Calculated properties

When Ba2CdO3 (P-3m1) is calculated with PET-MAD-S 1.6 (machine-learned potential), the K$_{0}$ is 88 GPa.

When rhombohedral HfZrCO (R3m, #160) is calculated with SevenNet-0 (machine-learned potential), the K$_{0}$ is 192 GPa.